Q: What does optB88-vdW//rev-vdW-DF2 give for Ir(acac)(CO)2 adsorbed on Ir(111) precovered with 15.5 Zn per nm² (1.61 nm² cell, acac: acetylacetonate) (remark: the same calculation in rev-vdW-DF2 missed its lab check on clean surfaces; it binds differently on the clean surface)?
A: The change in adsorption energy relative to the clean surface (positive = weaker binding) is 1.91 eV.

Task: estimate the r2SCAN+rVV10//rev-vdW-DF2 result for SiH$_2$I$_2$ adsorbed on a PtSi(011) slab (axes b < a < c), Si-terminated and precovered with 6.3 I per nm² (surface cell area 1.58 nm²) (remark: the same calculation in rev-vdW-DF2 missed its lab check on clean surfaces; the surface itself rearranges; it binds differently on the clean surface).
Answer: change in adsorption energy relative to the clean surface (positive = weaker binding) 0.12 eV

Q: What does rev-vdW-DF2 give for CH3 adsorbed on Si-terminated tetragonal MoSi2(112) precovered with 2.4 (CH3)3CN per nm² (1.65 nm² cell) (remark: this method missed its lab check on clean surfaces; the clean surface's cell may differ in width)?
A: The change in adsorption energy relative to the clean surface (positive = weaker binding) is 0.34 eV.

Task: estimate the RPBE//rev-vdW-DF2 result for Al(CH3)3 adsorbed on Ru(10-15) precovered with 7.4 CH3 per nm² (1.35 nm² cell) (remark: the same calculation in rev-vdW-DF2 missed its lab check on clean surfaces; a bond is so stretched that an adsorbate may be little more than its pieces; the layer rearranges into a higher form than its reference, and a lower one may exist; an adsorbed state may be short-lived; it may split as it lands).
Answer: change in adsorption energy relative to the clean surface (positive = weaker binding) 2.82 eV